{"formula": "amorphous indium zinc oxide with an atomic In:Zn ratio of 2:1", "case": "O atom (bonded to 3 In; 3.32 Å from the defect) at an O vacancy holding one H (charge -1; as H on metal; the missing O was bonded to 3 In; nearest metals In at 2.0 Å, In at 2.0 Å, In at 2.2 Å, In at 3.3 Å and In at 3.8 Å)", "xc": "HSE06 on r2SCAN geometries", "remark": "such values missed their lab check; a learned potential made the glass; the structure isn't a minimum in HSE06; it may ionize in a larger cell; metals trap two of the electrons, and in HSE06 such forms are almost never as stable as charge +1; includes a lasting rearrangement of the glass", "quadrupole coupling C_Q of ¹⁷O [MHz]": 5.24}
{"formula": "amorphous indium gallium oxide with an atomic In:Ga ratio of 1:2", "case": "O atom (bonded to 1 In and 2 Ga at 1.82 to 2.18 Å), defect-free, quenched sample 1", "xc": "LAK on r2SCAN geometries", "remark": "such values missed their lab check; a learned potential made the glass", "quadrupole coupling C_Q of ¹⁷O [MHz]": 4.14}
{"formula": "non-crystalline InGaZnO4 formed by cooling at 3 kelvin per picosecond", "case": "O atom (bonded to 2 In, 1 Ga and 1 Zn; 3.77 Å from the defect) at an O vacancy holding two H (charge 0; as two H on metals; the missing O was bonded to 1 In, 1 Ga and 2 Zn; nearest metals Ga at 1.9 Å, Zn at 2.2 Å, In at 2.4 Å, Zn at 2.5 Å and Ga at 3.5 Å)", "xc": "LAK on r2SCAN geometries", "remark": "such values missed their lab check; a learned potential made the glass", "quadrupole coupling C_Q of ¹⁷O [MHz]": -2.48}
{"formula": "amorphous Ga-Zn oxide (Ga:Zn = 1:2)", "case": "O atom (bonded to 4 Zn; 3.96 Å from the defect) at interstitial H (charge +1; as a hydroxyl; nearest metals Zn at 2.5 Å, Zn at 2.5 Å, Zn at 2.7 Å, Zn at 2.9 Å and Zn at 3.2 Å)", "xc": "LAK on r2SCAN geometries", "remark": "such values missed their lab check; a learned potential made the glass; includes a lasting rearrangement of the glass", "quadrupole coupling C_Q of ¹⁷O [MHz]": 2.15}
{"formula": "amorphous In-Ga-Zn oxide (In:Ga:Zn = 1:2:1)", "case": "O atom (bonded to 3 Ga; 3.12 Å from the defect) at an O vacancy holding one H (charge -1; as H on metal; the missing O was bonded to 3 Ga; nearest metals Ga at 1.4 Å, Zn at 2.0 Å, Ga at 2.3 Å, Zn at 3.0 Å and Ga at 3.2 Å)", "xc": "DFT (r2SCAN)", "remark": "such values missed their lab check; a learned potential made the glass; metals trap two of the electrons, and in HSE06 such forms are almost never as stable as charge +1", "quadrupole coupling C_Q of ¹⁷O [MHz]": 5.35, "field-gradient asymmetry η": 0.39}
{"formula": "amorphous In-Zn oxide (In:Zn = 1:2)", "case": "O atom (bonded to 2 In and 2 Zn; 3.93 Å from the defect) at interstitial H (charge +1; as a hydroxyl; nearest metals Zn at 2.5 Å, In at 2.5 Å, In at 2.7 Å, In at 2.7 Å and In at 2.8 Å)", "xc": "DFT (r2SCAN)", "remark": "such values missed their lab check; a learned potential made the glass", "quadrupole coupling C_Q of ¹⁷O [MHz]": -1.97, "field-gradient asymmetry η": 0.75}
{"formula": "amorphous 2:1:2 indium-gallium-zinc oxide", "case": "O atom (bonded to 3 In and 1 Ga at 1.89 to 2.28 Å), defect-free, quenched sample 3", "xc": "DFT (r2SCAN)", "remark": "such values missed their lab check; a learned potential made the glass", "quadrupole coupling C_Q of ¹⁷O [MHz]": 2.11, "field-gradient asymmetry η": 0.83}
{"formula": "amorphous 10:1:1 indium-gallium-zinc oxide", "case": "O atom (bonded to 4 In; 2.68 Å from the defect) at an O vacancy holding one H (charge -1; as H on metal; the missing O was bonded to 4 In; nearest metals In at 1.7 Å, In at 1.9 Å, In at 2.2 Å, In at 3.1 Å and In at 3.7 Å)", "xc": "LAK on r2SCAN geometries", "remark": "such values missed their lab check; a learned potential made the glass; it may ionize in a larger cell; metals trap two of the electrons, and in HSE06 such forms are almost never as stable as charge +1", "quadrupole coupling C_Q of ¹⁷O [MHz]": 1.36}
{"formula": "amorphous indium zinc oxide with an atomic In:Zn ratio of 1:3", "case": "O atom (bonded to 1 In and 3 Zn; 3.01 Å from the defect) at an O vacancy (charge 0; the missing O was bonded to 1 In and 3 Zn; nearest metals In at 1.7 Å, Zn at 1.8 Å, Zn at 1.9 Å, Zn at 2.3 Å and Zn at 3.4 Å)", "xc": "HSE06 on r2SCAN geometries", "remark": "such values missed their lab check; a learned potential made the glass", "quadrupole coupling C_Q of ¹⁷O [MHz]": -2.53}
{"formula": "amorphous indium gallium oxide with an atomic In:Ga ratio of 3:1", "case": "O atom (bonded to 4 In at 2.11 to 2.19 Å), defect-free, quenched sample 4", "xc": "LAK on r2SCAN geometries", "remark": "such values missed their lab check; a learned potential made the glass", "quadrupole coupling C_Q of ¹⁷O [MHz]": -1.12}
{"formula": "amorphous 3:1:1 indium-gallium-zinc oxide", "case": "O atom (bonded to 3 In; to 4 In without the defect; 2.96 Å from the defect) at an O vacancy (charge 0; the missing O was bonded to 1 In and 3 Zn; nearest metals In at 1.2 Å, Zn at 2.0 Å, Zn at 2.4 Å, Zn at 2.8 Å and Zn at 3.3 Å)", "xc": "HSE06 on r2SCAN geometries", "remark": "such values missed their lab check; a learned potential made the glass", "quadrupole coupling C_Q of ¹⁷O [MHz]": -3.18}
{"formula": "amorphous 5:1:6 indium-gallium-zinc oxide", "case": "O atom (bonded to 1 In and 3 Zn; 3.09 Å from the defect) at an O vacancy (charge +2; the missing O was bonded to 1 In and 3 Zn; nearest metals Zn at 1.8 Å, Zn at 2.4 Å, Zn at 2.5 Å, Zn at 2.9 Å and In at 3.2 Å)", "xc": "LAK on r2SCAN geometries", "remark": "such values missed their lab check; a learned potential made the glass", "quadrupole coupling C_Q of ¹⁷O [MHz]": -2.73}